Compound; Symmetry; System; Method; Remark; Result
V; Im-3m; [001](100) slip; PBEsol on r2SCAN geometries; not checked against measurements; unstable stacking-fault energy, relaxed only along the normal 2182 mJ/m²
atomic H adsorbed on α-cristobalite SiO2(101) with 4.9 single silanols per nm²; -; coverage 0.61 per nm²; HSE06-D3//r2SCAN+rVV10; the same calculation in r2SCAN+rVV10 missed its lab check; "adsorption energy (negative if bound) -0.04 eV; energy of adsorption from half an isolated H2 molecule 2.22 eV"